Calculated properties

SiCl4 adsorbed on Ir(111) by detailed balance with unit sticking on optB88-vdW//rev-vdW-DF2 (remark: the same calculation in rev-vdW-DF2 missed its lab check on binding energies) => lg(k_des/s⁻¹) at T = 200 °C 10.0, lg(k_des/s⁻¹) at T = 300 °C 10.9, lg(k_des/s⁻¹) at T = 400 °C 11.5
vacuum-separated Hf₀.₅Zr₀.₅O₂ (111) slab containing 5 cation planes and constructed from the non-centrosymmetric orthorhombic structure (space group Pca2_1), polarization along c, alternating Hf and Zr planes, 1 F⁻ adsorbed on the positive surface and as many O replaced by F on the negative surface per 45 Å² cell by one-shot HSE06 on r²SCAN+rVV10 orbitals and geometries (remark: not checked against measurements; the k-mesh can miss a band edge) => ionisation energy of the positively polarised face 8.18 eV, ionization energy of the negative polar surface 7.69 eV, depth of the conduction band minimum below the vacuum level of the positive polar face 2.64 eV, EA (negative polar face) 2.15 eV, calculated electronic band gap (counting any surface states) 5.54 eV
polar orthorhombic HfO₂ (space group 29) with cation-site Sr at 6.25% and compensating O vacancies on 3.12% of the O sublattice, one Hf₃₀Sr₂O₆₂ quasi-random supercell as a single-domain (111) film, equibiaxial strain of -2%, Voigt axes set with 1 on the long axis and 3 on the polarization vector counted from the fluorite structure by r²SCAN+rVV10 (remark: not checked against measurements) => elastic tensor component C11 400 GPa, elastic tensor component C22 373 GPa, elastic tensor component C33 371 GPa, elastic tensor component C23 125 GPa, elastic tensor component C13 135 GPa, elastic tensor component C12 165 GPa
diamond-structure Si (Fd-3m) in which B replaces 1.56% of the atoms (N_B = 7.7×10²⁰ cm⁻³), non-SOC calculation, ordered array of neutral impurities, host at its undoped r2SCAN lattice constants by HSE06 on r²SCAN geometries (remark: not checked against measurements) => change in VBM energy due to doping, with the host atom cores as reference 0.108 eV, VBM spectral weight 99 %, VBM weight on B 2.2 %, shift of the conduction band minimum on doping, referenced to the host atomic cores 0.069 eV, unfolded weight at the conduction band edge E_c 100 %, percentage contribution of boron to the conduction band minimum (CBM) 0.6 %
gas-phase reaction of MoF₆ with (CH₃)₃CNH₂ to form Mo((CH₃)₃CNH)F₅ by proton transfer and HF elimination by transition-state theory with Eckart tunneling on ωB97M-V//ωB97X-D3(BJ) (remark: this method missed its lab check on rates) => base-10 logarithm of the high-pressure-limit probability of reaction per collision at 100 °C -14.6, base-10 logarithm of the high-pressure-limit probability of reaction per collision at 200 °C -12.8, base-10 logarithm of the high-pressure-limit probability of reaction per collision at 300 °C -11.6, base-10 logarithm of the high-pressure-limit probability of reaction per collision at 400 °C -10.7
free-standing monolayer h-BN with a six-atom hole (one ring), in a periodic sheet of 66 atoms by r²SCAN+rVV10 => HOMO level (vacuum level = 0) -5.41 eV, lowest unoccupied level relative to vacuum -2.42 eV
otherwise hydrogen-saturated 2×1 silicon (001) surface, band of the symmetric Ge-H stretch of GeH3 bonded to Ge (one mode per cell) at the reacting site after the step GeH4(g) → GeH3* + H* (at the two atoms of one dimer (bare Ge and bare Ge)), A_cell = 2.4 nm² by DFT (PBEsol) (remark: the product may have lower forms) => harmonic frequency 2060 1/cm
gaseous ZnEt(nBu)⁺, doublet, cation of: butyl(ethyl)zinc by ωB97X-D3(BJ) => zero-point vibrational energy (ZPVE) 5.027 eV
SiC in F-43m, coherent twin boundary on (111), a rotation twin, with 10×10²⁰ free electrons per cm³ by HSE06 on r²SCAN geometries (remark: not checked against measurements; the cell has little or no gap) => planar fault energy 38.7 mJ/m²
wurtzite gallium nitride, H interstitial neighboring substitutional Ge on the Ga site, net magnetization 1 μB (q = +1), 0 μB (q = 0), metastable geometry for q = 0 by hybrid DFT (HSE06) (remark: one charge is never the lowest (negative U); the pair isn't bound at some charges; such values missed their lab check) => reorganisation energy λ for q = +1, starting at the q = 0 equilibrium geometry 0.84 eV, Huang–Rhys factor in charge state +1, starting from the geometry of charge state 0 22, ħΩ (charge +1, +1/0 configuration coordinate) 34 meV, reorganisation energy λ for q = 0, starting at the q = +1 equilibrium geometry 0.82 eV, Huang–Rhys factor in charge state 0, starting from the geometry of charge state +1 21, ħΩ (charge 0, +1/0 configuration coordinate) 35 meV
amorphous InGaZnO4, O atom (bonded to 2 In, 1 Ga and 1 Zn; 2.91 Å from the defect) at an O vacancy (charge 0; the missing O was bonded to 2 In and 1 Zn; nearest metals In at 1.7 Å, In at 2.0 Å, Zn at 2.6 Å, Ga at 3.4 Å and Ga at 3.7 Å) by HSE06 on r²SCAN geometries (remark: such values missed their lab check; a learned potential made the glass) => ¹⁷O quadrupole coupling constant (C_Q) 3.09 MHz
HO₂⁻-mediated Ge–Ge bond oxidation of the Ge model cluster Ge(GeH₃)₂(OH)–GeH₃ in water, one-step oxidation pathway at c_etchant = 1 M, model with 3 additional explicit H₂O by r²SCAN-D4/SMD//B3LYP-D4 (remark: this method missed its lab check; the change with temperature is unreliable; ωB97M-V's barriers for Ge and SiGe are far above those from measured etch rates) => log10(k_Eyring/s⁻¹) per bond at 80 °C with 1 mol/L etchant 5.9
amorphous In-Ga-Zn-O (In:Ga:Zn = 1:2:1), Ga atom (neighbours O at 1.82, 1.87, 1.90 and 1.93 Å; nearest metal Zn at 3.20 Å; 2.46 Å from the defect) at interstitial H (charge 0; as H on metal; nearest metals Zn at 1.8 Å, Ga at 2.5 Å, Ga at 2.9 Å, Ga at 3.0 Å and Ga at 3.1 Å) by HSE06 on r²SCAN geometries (remark: a learned potential made the glass; this form is never the stable one in HSE06) => s-channel spin population in the atom's projector augmented-wave sphere -0.003 electrons, p contribution to the atom's net spin in its projector augmented-wave (PAW) sphere -0.004 electrons, atomic d spin population ρ_d within the PAW radius 0.000 electrons
thermal ALD of TaSi2 on Si-terminated TaSi2(10-12) from TaF5, then SiH3N(CH3)2, doses: 10 Pa for 2 s then 100 Pa for 10 s, with 5 s purges by a mean-field microkinetic model on r²SCAN+rVV10//rev-vdW-DF2 (worse than guessing on published processes) (remark: this model missed its lab check; some by-products' volatility is assumed; saturation is unsure, as dense layers rebuild the surface; self-limited growth, with solid C favoured) => net growth per cycle (GPC) of Si at 400 °C 1.1 atoms/nm², net growth per cycle (GPC) of Ta at 400 °C 0.56 atoms/nm²
4-cation-layer free-standing (10-10) slab of hexagonal wurtzite AlN (P63mc), bare surfaces by LDA on r²SCAN+rVV10 geometries (remark: not checked against measurements) => surface energy σ (mean of both faces) 2.46 J/m^2, total energy with respect to the bulk wurtzite structure (space group P63mc) 591.9 meV per cation, magnitude of the vacuum-level offset between the two faces 0.01 eV
Sc(cyclo[CCHCHCHCH])Cp2 adsorbed on Sc/Si-terminated ScSi(010) (axes c < a < b) by r²SCAN+rVV10//rev-vdW-DF2 (remark: the same calculation in rev-vdW-DF2 missed its lab check) => formation energy w.r.t. Sc(s) + CH₄(g) + H₂(g) 14.27 eV
monoclinic HfO2 in P21/c, interstitial H, charge 0, spin 1/2, about C1 symmetry, nucleus: O with 4 Hf at 2.12 to 2.25 Å and 1 H at 2.20 Å, 2.2 Å from the atom with the most spin by r²SCAN on HSE06 geometries (remark: this charge is never the stable one; in a test radical the isotropic part was over 25% off the all-electron value) => isotropic part of the ¹⁷O hyperfine tensor -34.7 MHz, axial component of the ¹⁷O hyperfine tensor, (A∥ − A_iso)/2 -8.25 MHz
AlSb in F-43m, As on Sb's site at the intrinsic stacking fault on (111), charge 0 by PBEsol on rescaled r²SCAN geometries (VASP) (remark: not checked against measurements) => segregation energy at the site closest to the fault plane (negative = bound) 0.015 eV, E_seg at the most stable site near the fault, negative for binding 0.006 eV
S substituting for Sc at the Σ11 (113)[1-10] symmetric tilt grain boundary in L12 Al3Sc, 0.9 at/nm² of solute by RPBE (remark: not checked against measurements) => E_seg at the most stable site vs. the same site type in bulk Al₃Sc (negative if bound) -1.43 eV
gas-phase DEA reaction e⁻ + GeI → Ge + I⁻ by PBE0-D3(BJ)//ωB97X-D3(BJ) (remark: not checked against measurements; an atom's spin-orbit lowering may be too small) => thermochemical threshold at 0 K 0.01 eV
α-cristobalite SiO₂(101) surface with 4.9 single silanol groups per nm², C atom (in C8H19MoN2O; bonded to N and 3 C; one of 2 alike) of the adsorbed product of the step O-Mo(NtBu)2(NMe2)* + H2O → O-Mo(NtBu)2(OH)* + HNMe2 (earlier: Mo(NtBu)2(NMe2)2 binds at O-H and loses NMe2 as HNMe2), adsorbed at a surface density of 0.61 × 10¹⁴ per cm² by PBEsol ΔSCF on r²SCAN+rVV10 geometries (remark: its lab check passed, but had no case like this; the product may have lower forms) => C 1s core-level binding energy (CLBE, from the surface's pre-adsorption vacuum level, aligned to one measured peak) 291.49 eV
a-SiN:H with 20 at.% H (Si₄₄N₆₂H₂₆ model), one N2 molecule, in the ring of 6 Si and 6 N atoms forming one cell's bottleneck, centred 1.52 Å from the nearest atom of the undisturbed network, closest approach 2.03 Å (N to H) by rev-vdW-DF2 on r²SCAN+rVV10 geometries (remark: not checked against measurements; the glass is a bond-switching model; for the intact gas, which may also react with the glass) => permeation activation energy E_P (maximum along the most favorable pathway through the glass, measured from the free gas) 3.18 eV, E_a for diffusion (highest transition state on the easiest route through the glass vs. the most stable site) 2.77 eV
bare rutile SnO2(110), Cl atom (bonded to Sn of the surface) of the adsorbed product of the step MoO2Cl2 → MoO2Cl* + Cl*, coverage 0.78 per nm² by PBEsol ΔSCF on r²SCAN+rVV10 geometries (remark: its lab check passed, but had no case like this; the product may have lower forms) => Cl 2p3/2 core-level binding energy (CLBE, from the surface's pre-adsorption vacuum level, aligned to one measured peak) 204.07 eV
Co + I system (two neutral atoms in free space), energies in the center-of-mass system, classical scattering by the repulsive branch of the lowest state identified by scalar-relativistic Hartree-Fock (remark: not checked against measurements) => diffusion cross-section Q⁽¹⁾ at E = 100 eV 4.55 Å², diffusion cross-section Q⁽¹⁾ at E = 300 eV 2.84 Å², diffusion cross-section Q⁽¹⁾ at E = 1000 eV 1.53 Å², diffusion cross-section Q⁽¹⁾ at E = 3000 eV 0.807 Å²
amorphous In-Ga-Zn-O (In:Ga:Zn = 3:1:2), O atom (bonded to 2 In and 2 Zn; to 1 In, 1 Ga and 2 Zn without the defect; 3.48 Å from the defect) at interstitial H (charge -1; as a hydroxyl; nearest metals In at 2.6 Å, In at 2.6 Å, Ga at 2.7 Å, Zn at 2.8 Å and In at 3.1 Å) by HSE06 on r²SCAN geometries (remark: such values missed their lab check; a learned potential made the glass; it may ionize in a larger cell; metals trap two of the electrons, and in HSE06 such forms are almost never as stable as charge +1) => ¹⁷O quadrupole coupling constant (C_Q) 3.23 MHz
hexagonal wurtzite GaN(0001) slab between the Ti-terminated (111) surfaces of two TiN electrodes shorted together, 8-cation-layer monodomain film, abrupt interfaces, NaCl-type TiN strained to match by PBEsol on r²SCAN+rVV10 geometries (remark: not checked against measurements; the electrode is strained by up to 6.6%; carriers spilled into the film in r2SCAN+rVV10, so barriers and fields reflect a pinned band edge, not the interface) => out-of-plane electric field E_z inside the film (negative if antiparallel to P) 3.3 MV/cm
GeCl⁻ formation through loss of neutral OH in DEA to gaseous GeCl(OH) by CCSD(T)//ωB97X-D3(BJ) (remark: not checked against measurements) => thermochemical threshold at 0 K 3.19 eV
12.5 cat.% Gd + 6.25 cat.% Si co-doped tetragonal Hf₀.₅Zr₀.₅O₂ (P42/nmc) with compensating O vacancies on 3.12% of O sites, fully relaxed, single Hf₁₃Zr₁₃Gd₄Si₂O₆₂ SQS by HSE06 on r²SCAN+rVV10 geometries (remark: not checked against measurements; a more distorted form of the stress-free polar phase is lower; the tetragonal cell is distorted, and is tetragonal only on average; 4f levels left out) => E_HOMO − E_HOMO(polar Pca2_1 phase), anion-aligned -0.01 eV, anion-aligned conduction band edge, with the polar Pca21 phase's conduction band edge as zero 0.13 eV
H interstitial in an amorphous Ga-Zn mixed oxide (Ga:Zn = 1:2 by moles of metal), averaged over sites by DFT (r2SCAN) (remark: a learned potential made the glass; not checked against measurements; the RPA puts such levels lower in energy; some of its traps are shallow in r2SCAN, and may ionise in a larger cell) => E_c − ε(+/−) -0.57 eV, energy of the conduction band minimum relative to the (+1/-1) transition level, after any downhill hop at each charge -0.56 eV
reactant complex of the gas-phase reaction Hf(CH3)2Cp2 + SiF(OH)(OSiH3)2 → Hf(OSiF(OSiH3)2)(CH3)2Cp + CpH, singlet; second reactant: a molecular model of a silanol beside a fluoride; surface modeled: silica by PW6B95-D3(BJ)//ωB97X-D3(BJ) (remark: not checked against measurements) => relative enthalpy at 298 K (vs. separated reactants) -30.6 kJ/mol
Pt2 W1 in No. 71, relaxed using the r2SCAN functional, a the shortest axis and c the longest by r²SCAN with spin–orbit coupling => Fermi velocity averaged over the Fermi surface 6.28 ×10⁵ m/s
hafnium (Hf) in No. 194, Te substituting for Hf at the I2 intrinsic stacking fault on (0001) by DFT (r2SCAN) (remark: this method missed its lab check) => change in fault energy per 1% of sites, estimated for a dilute random solid solution -35.5 mJ/m²